Simulation summary

Formula	Symmetry	Functional	Remark	Formation energy referenced to the P6/mmm phases of EuAu5 and EuAg5 [meV atom⁻¹]
EuAg2Au3	P6/mmm	r²SCAN	doubtful: it includes the strain energy of another functional's geometry	-17.82